Simulation summary

Compound, Symmetry, System, Functional, Cluster-expansion ordering energy based on a machine-learned interatomic potential [meV/atom]
orthorhombic Li3Mn3Sn2, Cmmm, pair: Li Mn, "PET-OMATPES, in a cluster expansion on structures that the potential relaxed and DFT didn't", 15
tetragonal Al5Mn3, I4/mmm, -, "PET-OMATPES, in a cluster expansion on structures that the potential relaxed and DFT didn't", 109
rhombohedral TcZr8, R-3, -, "PET-MAD, in a cluster expansion on structures that the potential relaxed and DFT didn't", 57
Mg3W2Mo3N10, R3m, pair: Mo W, "PET-MAD, in a cluster expansion on structures that the potential relaxed and DFT didn't", 6